crystal, symmetry, case, theory, result
ScTaO4, Cmmm, -2% biaxial strain in the (100) plane, PBEsol, strain-induced change in total energy 16.08 meV per atom; average in-plane stress (tensile positive) -10.98 GPa
titanium dioxide(B), "C2/m, monoclinic", +1.6% biaxial strain in the (001) plane, PBEsol, strain-induced change in total energy 6.507 meV per atom; average in-plane stress (tensile positive) 5.480 GPa
anatase-type tin dioxide, -, -4.5% biaxial strain in the (100) plane, PBEsol, strain-induced change in total energy 61.26 meV per atom; average in-plane stress (tensile positive) -16.81 GPa
SnGeSSe3, "P3m1, trigonal", +2% uniaxial strain along [1-100], PBE+D3(BJ), "strain-induced change in total energy 2.798 meV per atom; uniaxial stress (+ tensile, − compressive) 1.876 GPa"